At the r²SCAN+rVV10 level, La-doped zinc-blende ZnO (4.17% of cation sites) with 2.08% compensating cation vacancies (0 GPa, Zn₄₅La₂O₄₈ quasirandom supercell, single configuration) shows a mean qB(Zn) of 1.28 e, a mean qB(La) of 2.10 e and a mean qB(O) of -1.28 e.

According to r²SCAN+rVV10, layered hexagonal phase of ZnS with a cadmium cation fraction of 16.7%, constrained to stay flat (0 GPa, Zn₄₀Cd₈S₄₈ quasirandom supercell, single configuration) has a mean qB(Zn) of 1.00 e, a mean qB(Cd) of 0.98 e and a mean qB(S) of -1.00 e.

According to r²SCAN+rVV10, ZrO₂ + 6.25 at.% Zn + 6.25 at.% Mo (cation basis), orthorhombic Pbca, antipolar (0 GPa, Zr₂₈Zn₂Mo₂O₆₄ quasirandom supercell, single configuration) has a mean qB(Zn) of 1.42 e, a mean qB(Zr) of 2.69 e, a mean qB(Mo) of 2.85 e and a mean qB(O) of -1.31 e.

At the r²SCAN+rVV10 level, Li-Ga codoped zincblende ZnO with 25% and 25% of the cations replaced, respectively (0 GPa, Zn₂₄Li₁₂Ga₁₂O₄₈ quasirandom supercell, single configuration) shows a mean qB(Zn) of 1.27 e, a mean qB(Ga) of 1.90 e, a mean qB(Li) of 0.89 e and a mean qB(O) of -1.33 e.

At the r²SCAN+rVV10 level, rock salt ZnO with Na on 16.7% of the cation sites and In on 16.7% of the cation sites (stress-free, one quasi-random Zn32Na8In8O48 cell) shows a mean qB(Zn) of 1.32 e, a mean qB(In) of 1.90 e, a mean qB(Na) of 0.85 e and a mean qB(O) of -1.34 e.